Within DFT (r2SCAN), SnGe2Si3N8 (R-3m) is found to have a lowest optical phonon at the zone centre (negative if imaginary) of 180.3 cm⁻¹, a mean lattice thermal conductivity at 300 K of 36.61 W/(m K), a lattice thermal conductivity across the c axis at 300 K of 34.95 W/(m K), a lattice thermal conductivity along the c axis at 300 K of 39.93 W/(m K) and a mean lattice thermal conductivity at 300 K with a single isotope of each element of 38.73 W/(m K). Within DFT (PBEsol), MgHgS2 (Pmn2_1, No. 31) is found to have a lowest optical phonon at the zone centre (negative if imaginary) of 20.75 cm⁻¹, a mean electronic relative permittivity of 7.361 and a long-wavelength refractive index (mean over directions) of 2.713. Within DFT (PBEsol), CsIn4I5 (I4/m) is found to have a lowest optical phonon at the zone centre (negative if imaginary) of 12.25 cm⁻¹, a mean electronic relative permittivity of 6.515 and a long-wavelength refractive index (mean over directions) of 2.552. K2PbI4 (C2/m) (on the lattice of Rb2PbI4) was studied in MACE-MPA-0 (machine-learned potential), where its lowest optical phonon at the zone centre (negative if imaginary) equals 27.01 cm⁻¹. Within DFT (PBEsol), MgAg2Al2 (C2/m, No. 12) (at p = 3 GPa) is found to have a lowest optical phonon at the zone centre (negative if imaginary) of 69.61 cm⁻¹. Within hybrid DFT (HSE06), ScGaN2 (P2/m, No. 10) (+1.2% (100) biaxial strain) is found to have a lowest optical phonon at the zone centre (negative if imaginary) of -35.93 cm⁻¹. Within DFT (r2SCAN), Rh5Au (P4/mmm, No. 123) is found to have a lowest optical phonon at the zone centre (negative if imaginary) of 72.67 cm⁻¹. Ni2B (I4/mcm, No. 140) (under uniaxial strain of +1.2% in the [001] direction) was studied in DFT (PBEsol), where its lowest optical phonon at the zone centre (negative if imaginary) equals 150.5 cm⁻¹.